gas-phase reaction BBr$_{2}$I + HI → BBrI$_{2}$ + HBr by ωB97X-D3(BJ) → B-Br distance (reacting bond in the first reactant) 1.89 Å, B-Br Mayer bond order (reacting bond in the first reactant) 1.37, Hirshfeld charge on the B in the first reactant 0.06 e, H-I distance (reacting bond in the second reactant) 1.61 Å, H-I Mayer bond order (reacting bond in the second reactant) 0.99
gas-phase Al(CH$_{3}$CH(CH$_{3}$)O)(CH$_{3}$)$_{2}$ + HI → Al(CH$_{3}$CH(CH$_{3}$)O)(CH$_{3}$)I + CH$_{4}$ by transition-state theory with Eckart tunneling on r2SCAN-D4//ωB97X-D3(BJ) (remark: the same calculation in ωB97M-V missed its lab check on rates) → log10 of the rate constant in cm³ molecule⁻¹ s⁻¹ (100 °C, high-pressure limit) -13.9, log10 of the rate constant in cm³ molecule⁻¹ s⁻¹ (200 °C, high-pressure limit) -13.9, log10 of the rate constant in cm³ molecule⁻¹ s⁻¹ (300 °C, high-pressure limit) -13.9, log10 of the rate constant in cm³ molecule⁻¹ s⁻¹ (400 °C, high-pressure limit) -13.9
W substitution for Sc at the coincidence-lattice interface between Al$_{3}$Sc(111) and O-terminated α-quartz SiO$_{2}$(0001), solute coverage 1 atom per 0.87 nm², 3:4 coincidence cell, 30° rotation, SiO$_{2}$ strained 1.7% and 1.7% by RPBE (remark: not checked against measurements; an idealized interface, with no sites tried inside the SiO2; the partner has distorted; a lower structure may exist) → segregation energy from a substitutional site in bulk Al3Sc (negative if bound) (most stable site) -0.57 eV
A-La$_{2}$O$_{3}$, hydrogen interstitial, charge -1, D3d symmetry, atom: the defect's H, with 6 O and 6 La as neighbours by r2SCAN meta-GGA → single-atom (Einstein) wavenumber (stiffest axis, with all other atoms held) 969 cm-1, single-atom (Einstein) wavenumber (middle axis, with all other atoms held) 963 cm-1, single-atom (Einstein) wavenumber (softest axis, with all other atoms held) 686 cm-1
pristine Mo(110), C atom (bonded to 3 C and Ru; one of 2 alike) of intact adsorbed (2,4-dimethylpentadienyl)(ethylcyclopentadienyl)ruthenium, surface coverage 0.89 nm⁻² by RPBE ΔSCF on r2SCAN+rVV10 geometries (remark: not checked against measurements; partly dissociated, with a bond stretched by over 18%) → core-level C 1s binding-energy shift (relative to C bonded to 3 C and Ru in gaseous Ru(EtCp)(dmpd), a mean over 2 such atoms, after adding the adsorbate-free surface's work function) -0.81 eV
α-quartz SiO$_{2}$(10$\bar{1}$0) surface with 7.6 vicinal Si-OH groups per nm², etch step (*O)3Si(OH) + HF(g) + H2O(g) → (*O)2SiF(OH) + *OH + H2O(g) (HF breaking the Si-O back bond, with H2O as the proton's relay), simulation box with 1.31 nm² in-plane area by HSE06-D3(BJ)//r2SCAN+rVV10 with a CCSD(T) cluster correction (remark: not checked against measurements; a better way to the gas may need less) → desorption energy of the gaseous product 0.41 eV
loss of one H atom from adsorbed CH$_{3}$CH$_{2}$OH to the Ru(0001) surface, leaving CH$_{3}$CHOH* and H*, at an oxygen precoverage of 9.8 atoms per nm², slab area 1.02 × 10⁻¹⁴ cm² per cell by harmonic transition-state theory on rev-vdW-DF2 (remark: this method missed its lab check on clean surfaces' barriers; the barrier may be too high, as the path starts above the reactants' lowest state; any barrier to entering the layer is left out) → log10 of the reaction probability per collision from the gas (300 °C, if the layer doesn't block it) -3.5
N_O substitutional defect near the Al$_{2}$O$_{3}$/Al$_{0.25}$Ga$_{0.75}$N(0001) interface, in a-Al$_{2}$O$_{3}$, 0.7 Å from interface 1 with the Ga face (0001) of Al$_{0.25}$Ga$_{0.75}$N, bonded to 2 Al and 1 Ga by HSE06 hybrid DFT (remark: one site in one model; this method missed its lab check) → isotropic N-14 hyperfine coupling of the atom with the most spin (charge state +2) 28.8 MHz
clean TiO$_{2}$ anatase (101), ordered monolayer of the carboxylic acid C13H23F3O2 (R-COOH → RCOO* + H*, R = 12,12,12-trifluorododecyl, H* on a surface anion), molecular coverage 2.58 nm⁻², 1 per periodic cell by rev-vdW-DF2 (remark: this kind of calculation missed its lab check; such tilts were far too large) → tilt of the tails from the surface normal 62 degrees
BN in F$\bar{4}$3m, silicon on the boron site complexed with a hydrogen interstitial, charge +1, spin 1/2, about C3v symmetry, nucleus: H with 3 B at 1.60 Å, 1 Si at 1.63 Å and 3 N at 1.79 Å, part of the defect and with the most spin by HSE06 hybrid DFT (remark: this charge is never the stable one) → principal ¹H hyperfine value (smallest in size) 1220 MHz, principal ¹H hyperfine value (middle in size) 1220 MHz, principal ¹H hyperfine value (largest in size) 1254 MHz
interstitial H in amorphous Sn-Zn oxide (Sn:Zn = 1:1), charge +1, as a hydroxyl whose O is bonded to Sn at 1.99 Å, Sn at 2.20 Å, with the next O 1.62 Å from H by r2SCAN meta-GGA (remark: a learned potential made the glass; this method's wavenumbers just missed their lab check) → harmonic O-H stretch wavenumber 2811 cm-1, O-H bond length 1.012 Å, Bader charge of H 0.64 e
transition state of the gas-phase protolysis Pt(CH3)2(cod) + H2O2 → Pt(CH3)(OOH)(cod) + CH4, singlet path; cod: 1,5-cyclooctadiene by ωB97X-D3(BJ) → Pt-C distance (breaking bond) 2.36 Å, Pt-C Mayer bond order (breaking bond) 0.48, H-O distance (breaking bond) 1.29 Å, H-O Mayer bond order (breaking bond) 0.37, Pt-O distance (forming bond) 2.37 Å, Pt-O Mayer bond order (forming bond) 0.25
Mg3CdTe4 in P-43m, interstitial Cr, an ordered alloy by r2SCAN+rVV10 → Bader charge of the Cr atom (defect charge +2) 0.87 e, Bader charge of the Cr atom (defect charge +1) 0.60 e, Bader charge of the Cr atom (defect charge 0) 0.65 e
tetragonal TiSrO$_{3}$ in I4/mcm, cobalt on the titanium site, charge -1, spin 2, about C1 symmetry, nucleus: Co with 6 O at 1.85 to 2.03 Å, part of the defect and with the most spin by HSE06 hybrid DFT (remark: transition-metal guests' couplings missed their lab check; the ground state is unsure; some of the distortion may be the host's own; the orbital term is left out, and may be large) → isotropic ⁵⁹Co hyperfine coupling a -159 MHz, axial ⁵⁹Co hyperfine coupling b (A∥ = a + 2b) 46.3 MHz
the reaction BF2* → BF* + F* on Ir(100) by harmonic transition-state theory on optB88-vdW//rev-vdW-DF2 (remark: the same calculation in rev-vdW-DF2 missed its lab check on barriers) → log10 of the forward rate constant in s⁻¹ (200 °C) 3.6, log10 of the forward rate constant in s⁻¹ (300 °C) 5.0, log10 of the forward rate constant in s⁻¹ (400 °C) 6.1, log10 of the backward rate constant in s⁻¹ (300 °C, per site at unit coverages) 8.2
gas-phase ion-pair formation e⁻ + GeCl2(NMe2) → GeCl(NMe2)⁺ + Cl⁻ + e⁻ by CCSD(T)//ωB97X-D3(BJ) (remark: not checked against measurements) → thermochemical threshold energy at 0 K 6.89 eV
amorphous In-Ga-Zn oxide (In:Ga:Zn = 3:2:1), Zn atom (with a share of the trapped electrons; neighbours O at 2.02, 2.06 and 2.10 Å; nearest metal Ga at 2.71 Å; 1.48 Å from the defect) at an O vacancy (charge 0; the missing O was bonded to 2 In, 1 Ga and 1 Zn; nearest metals Zn at 1.5 Å, Ga at 1.7 Å, In at 2.2 Å, In at 2.7 Å and In at 3.2 Å) by LAK ΔSCF on r2SCAN geometries (remark: not checked against measurements; a learned potential made the glass) → core-level Zn 2p binding-energy shift (relative to its element's mean in the defect-free film) 0.41 eV
elementary step Co(CO)$_{3}$(NO)* → Co(CO)$_{3}$* + NO* over the Si termination of CoSi$_{2}$(111) in the presence of preadsorbed chlorine (8.1 atoms/nm²), slab area 1.12 × 10⁻¹⁴ cm² per cell by optB88-vdW//rev-vdW-DF2 (remark: the same calculation in rev-vdW-DF2 missed its lab check on clean surfaces' barriers; the surface itself rearranges; the clean surface's value is doubtful; only an estimate, as no saddle converged) → energy of the transition state less that on the clean surface, both relative to the gas 2.01 eV
clean (100) surface of germanium with p(2×2) ordering of buckled dimers, N atom (in C2H6N; bonded to 2 C, and to Ge of the surface) of the adsorbed product of the step ZrCp(NMe2)3 → Zr(C5H5)(NMe2)2* + NMe2*, surface coverage 0.78 nm⁻² by PBEsol ΔSCF on r2SCAN+rVV10 geometries (remark: not checked against measurements; the product may have lower forms) → core-level N 1s binding-energy shift (relative to N bonded to 2 C and Zr in gaseous ZrCp(NMe2)3, a mean over 3 such atoms) -0.36 eV
Si/Ti-terminated TiSi(210) with one outermost Si atom replaced by Ru, cell axes ordered b < c < a by r2SCAN+rVV10 on rescaled rev-vdW-DF2 geometries (remark: the same calculation in rev-vdW-DF2 missed its lab check on pure metals) → substitution energy (Ru taken from solid Ru, Si returned to solid Si) 1.86 eV, segregation energy (from the like site 5.0 Å deep, negative if this site is favored) 0.29 eV
Mo$_{3}$Si in Pm$\bar{3}$n, randomly placed F atoms on Mo sites, c = 6.2/100 per lattice site, or 8% relative to Mo sites only, static ions, directional average by r2SCAN + Kubo-Greenwood on PBEsol geometries (remark: many defects may have changed form on relaxing) → residual resistivity 107 μΩ cm, residual resistivity per defect concentration 17 μΩ cm per % of sites
In$_{2}$O$_{3}$ (Ia-3) doped with niobium to 4.8×10²⁰ cm⁻³ (1.56% of the indium sites), periodic neutral impurity centers of point group 2, first coordination shell of 6 O, pristine r2SCAN lattice vectors, non-SOC calculation by r2SCAN meta-GGA (remark: not checked against measurements) → Fermi level above the conduction band edge (undoped host with as many electrons in jellium) 1.212 eV
Ga$_{2}$O$_{3}$ (amorphous), O atom (neighbours Ga at 1.87 Å (which has 4 O), Ga at 1.93 Å (4 O), Ga at 1.94 Å (5 O)), quenched structure 6, no defects, broadening of 1 eV, energy axis shifted so the ZnO peak matches experiment by r2SCAN with half a core hole (remark: such values missed their lab check; a learned potential made the glass) → onset of the O K-edge absorption (where the cross-section reaches 0.25 Mb) 533.22 eV, centroid of the O K-edge absorption (over 528 to 548 eV) 539.29 eV, peak energy of the O K-edge absorption (1st of 2 peaks) 535.0 eV, peak energy of the O K-edge absorption (2nd of 2 peaks) 539.4 eV
4H-SiC in P6$_{3}$mc, ruthenium on the silicon site, 4H polytype, charge +1, spin 1/2, on the hexagonal site of Si, about C1 symmetry, nucleus: Si with 4 C at 1.88 to 1.91 Å, 3.11 Å from the atom with the most spin by DD-PBE0 on HSE06 geometries (remark: sensitive to the k-mesh; the isotropic part lacks core polarization) → isotropic ²⁹Si hyperfine coupling a -23.2 MHz, axial ²⁹Si hyperfine coupling b (A∥ = a + 2b) -4.30 MHz